Simulation summary

compound & symmetry & system & method & remark & result \\
\hline
Ti-Ir-Al compound Ti$_6$Ir$_7$Al$_{16}$ & Fm-3m & Al-site Ga (13-fold site), 1 in 16 & HSE12 & doubtful & electronic DOS in a window of about ±0.4 eV centered on the Fermi energy 0.345 states/eV per atom \\
strontium tin germanide (SrSn$_2$Ge$_2$) & P-3m1 & - & PET-MAD-S 1.6 (machine-learned potential) & - & mean atomic volume 28 A^3/atom \\
strontium palladium germanide (Sr$_2$PdGe$_2$) & C2/m & - & vdW-DF3-opt2 & - & electronic DOS in a window of about ±0.4 eV centered on the Fermi energy 0.535 states/eV per atom \\
KAs4O6Br & P6/mmm & neutral Br interstitial, 36-atom cell & r2SCAN+rVV10 & - & net μ$_{spin}$ per cell 1 μB; maximum site-projected spin moment 0.390 μB \\
W-Mo-Cu-Al compound WMoCuAl$_9$ & P312 & Al-site Ga (site 4 of 4), 1 in 27 & r2SCAN+D3(BJ) & - & electronic DOS in a window of about ±0.4 eV centered on the Fermi energy 0.448 states/eV per atom \\
titanium vanadium chloride (TiVCl$_6$) & C2/m & vanadium-site Ni, 1 in 4 & r2SCAN & - & calculated largest E$_g$ near the Fermi energy 0.604 eV; calculated HOMO-LUMO gap 0.604 eV \\
La-Zr-Ga compound LaZr$_2$Ga$_2$ & I4/mmm & - & MACE-MPA-0 (machine-learned potential) & - & lowest q = 0 optical phonon frequency ν$_{opt}$ (minus sign if imaginary) -38.16 cm^-1 \\
W-Mo compound W$_{11}$Mo$_5$ & Pm & neutral Mo vacancy (site 3 of 4), 32-atom cell & PBEsol & - & electronic DOS in a window of about ±0.4 eV centered on the Fermi energy 0.512 states/eV per atom \\